Compound	System	Functional	Remark	net Rh atom uptake per ALD cycle at 200 °C [atoms/nm²]
Rh(Me-amd)(CO)2/purge/O2/purge/NH3/purge sequence for thermal ALD of Rh on Rh(111)	doses: 10 Pa for 2 s then 100 Pa for 10 s then 100 Pa for 10 s, with 5 s purges, Me-amd: N,N'-dimethylacetamidinate	a mean-field microkinetic model on RPBE//rev-vdW-DF2 (worse than guessing on published processes)	this model missed its lab check; the model has no sink for the precursor's carbon, so any that stays limits growth; self-limited growth, with solid C favoured; growth that counts as self-limited may still rise with the dose	23